DFT results

Compound, Space group, Functional, Result
Be2Cs2O3, #14, r2SCAN, electron effective mass along the b axis 0.43 m_0; effective mass of conduction electrons along a direction inclined 23° to the reciprocal lattice vector a* 0.47 m_0; electron effective mass at 4° from [10−1] 0.53 m_0
UB4O8, #15, r2SCAN+U, electron m* (∥ c) 3.1 m_0
ErHo2K3Se6, #12, r2SCAN+rVV10, effective electron mass in the a direction 0.45 m_0; electron effective mass along the b axis 0.45 m_0; electron effective mass perpendicular to the ab plane 0.71 m_0
SnNaSbTe3, #156, r2SCAN+rVV10, effective mass of conduction electrons within the a–b plane 0.15 m_0; electron m* (∥ c) 0.64 m_0
Ac2O2Te, #139, r2SCAN, effective mass of conduction electrons within the a–b plane 0.34 m_0; electron m* (∥ c) 1.2 m_0
Ag3BiCl7, Cm, r2SCAN+rVV10, electron effective mass along the b axis 9.4 m_0; m_e* at 25° from the ab-plane normal 38 m_0
PbNa2GeBr6, #146, r2SCAN+rVV10, effective mass of conduction electrons within the a–b plane 0.88 m_0; electron m* (∥ c) 0.66 m_0
InBeCl3, #12, r2SCAN+rVV10, m_e* (⊥ bc) 0.35 m_0; electron effective mass along the b axis 0.53 m_0; electron m* (∥ c) 1.2 m_0